DFT results

We ran DFT-r2SCAN on ScCu9In2 [R-3m] and found that its interband part of Im ε(ω) at a photon energy of 0.5 eV is 145, its interband part of Im ε(ω) at a photon energy of 0.75 eV is 69, its interband part of Im ε(ω) at a photon energy of 1 eV is 46, its interband part of Im ε(ω) at a photon energy of 1.25 eV is 28, its interband part of Im ε(ω) at a photon energy of 1.5 eV is 20 and its interband part of Im ε(ω) at a photon energy of 2 eV is 19. When InCr5Se8 [Cm] is calculated with DFT-r2SCAN, the average partial charge on indium by Bader partitioning is 0.70 e, the average partial charge on chromium by Bader partitioning is 1.25 e and the average partial charge on selenium by Bader partitioning is -0.87 e. When BaLaAl2Ge2 [P-3m1] is calculated with DFT-r2SCAN, the magnitude of the La quadrupole coupling constant is 24.6 MHz, the highest nuclear quadrupole resonance frequency of lanthanum is 5.27 MHz, the EFG Vzz (Al) is -0.47 ×10²¹ V/m², the aluminum electric field gradient (EFG) asymmetry parameter is 0.00, the magnitude of the Al quadrupole coupling constant is 1.65 MHz and the highest nuclear quadrupole resonance frequency of aluminum is 0.495 MHz. When Rh2FeGa [P4/mmm] is calculated with DFT-r2SCAN, the calculated band gap is 0.00 eV. When RhPt6Sn [P4/mmm] is calculated with DFT-r2SCAN, the electron occupation of the 5p subshell per tin atom is 2.6 and the band center ε_5p − EF of occupied Sn states is -5.30 eV. We ran DFT-r2SCAN on Zr2PtZn [Amm2] and found that its elastic constant C11 is 221 GPa, its elastic constant C12 is 129 GPa, its elastic constant C13 is 101 GPa, its elastic constant C22 is 163 GPa, its elastic constant C23 is 101 GPa and its elastic constant C33 is 246 GPa. When Ca2CmSbO6 [Pc] is calculated with DFT-r2SCAN, the average partial charge on calcium by Bader partitioning is 1.59 e, the ⟨q_Bader⟩(Cm) is 2.11 e, the average partial charge on antimony by Bader partitioning is 3.03 e and the average partial charge on oxygen by Bader partitioning is -1.39 e. We ran DFT-HSE06 on PO2F [P212121] and found that its calculated band gap is 7.71 eV. We ran DFT-HSE06 on CsKBi2O4 [C2] and found that its calculated Eg^dir is 3.20 eV, its calculated electronic band gap Eg with SOC included is 3.09 eV and its calculated direct band gap with SOC is 3.11 eV. We ran DFT-HSE06 on SrSn(PO4)2 [C2/m] and found that its calculated Eg^dir is 5.96 eV, its calculated electronic band gap Eg with SOC included is 5.76 eV and its calculated direct band gap with SOC is 5.96 eV. Experiment gives SrSn(PO4)2 (phase not stated) an optical gap of 3.76 eV (UV absorption edge, UV-Vis absorption). We ran r2SCAN+U on Ba4FeIr2O10 [Cmc21] and found that its magnitude of ms(Fe) with SOC is 3.73 μ_B and its total spin mag. moment incl. SO coupling is 5.71 μB per formula unit. When C15b ZrNi5 is calculated with DFT-r2SCAN, the 450 nm reflectance is 52 %, the 550 nm reflectance is 58 %, the 633 nm reflectance is 66 % and the 650 nm reflectance is 66 %. We ran DFT-r2SCAN on TaCu5Zn4 [P4/mmm] and found that its elastic constant C11 is 179 GPa, its elastic constant C12 is 131 GPa, its elastic constant C13 is 135 GPa, its elastic constant C33 is 157 GPa, its elastic constant C44 is 107 GPa and its elastic constant C66 is 76.8 GPa. We ran r2SCAN+U on VSbO2Cl [P21/m] and found that its calculated band gap is 1.43 eV. When BaSrAu2Ga2 [P-3m1] is calculated with DFT-r2SCAN, the ħω_p is 4.80 eV, the rms band velocity at the Fermi level is 5.48 ×10⁵ m/s, the electrical resistivity times electron MFP is 13.7 ×10⁻¹⁶ Ω m², the minimum unscreened plasma frequency is 3.30 eV, the maximum plasma frequency is 5.40 eV and the figure of merit ρλ along the optimal transport axis is 11.1 ×10⁻¹⁶ Ω m². We ran DFT-r2SCAN on MgTiPd2Bi2 [I-42d] and found that its minimum titanium–palladium bond distance d_min is 2.69 Å, its minimum palladium–bismuth bond distance d_min is 2.73 Å and its minimum magnesium–palladium bond distance d_min is 2.84 Å.